Simulation summary

According to ωB97M-V/SMD//B3LYP-D4, the aqueous cleavage of the Ge-Si bond of Ge(SiH3)(OH)2-SiH3 (a cluster model of SiGe) by F⁻ (6 further explicit waters, etchant at 1 mol/L, direct path with no adduct) (remark: this method missed its lab check; the change with temperature is unreliable; ωB97M-V's barriers for Ge and SiGe are far above those from measured etch rates) has a Gibbs energy barrier at 80 °C (largest rise from the reactants or any minimum reached first) of 130.1 kJ/mol and a log10 of the Eyring rate per bond in s⁻¹ (80 °C, 1 mol/L of etchant) of -6.4.

According to RPBE//rev-vdW-DF2, the decomposition of adsorbed SiCl2CH3 to adsorbed SiClCH3 and adsorbed Cl on the silicon-terminated (10-11) face of hexagonal MoSi2 (remark: not checked against measurements) has a reaction energy (each species adsorbed separately) of -0.32 eV.

At the rev-vdW-DF2//r²SCAN+rVV10 level, the reaction O-H* + O-Ti(OiPr)3* → (O)2Ti(OiPr)2* + iPrOH (later ligand exchange; following O-H* + Ti(OiPr)4 → O-Ti(OiPr)3* + iPrOH; the grafted Ti is bonded to one O and one OH of the surface) on a-InGaZnO4 surface, OH coverage 6.9 nm⁻² (in-plane supercell area 1.16 nm²) (remark: not checked against measurements; one patch of a glass that a learned potential made) shows a reaction energy (to the separated products) of 0.87 eV, a reaction energy (to the adsorbed products, before desorption) of 0.08 eV and a desorption energy of the gaseous product of 0.79 eV.

At the HSE06 + transition-state theory with a kT/h prefactor level, near-interface oxygen vacancy in a-HfO2/a-In3GaZn2O8 (0.5 Å into the amorphous In3GaZn2O8 from interface 1, total charge +1, reaction: H in the O vacancy → the vacancy + H on a nearby anion) (remark: one path at one site in one model; not checked against measurements) shows a log10 of the zero-point-corrected forward rate per second (at 125 °C) of -4.1 and a log10 of the zero-point-corrected forward rate per second (at 400 °C) of 3.1.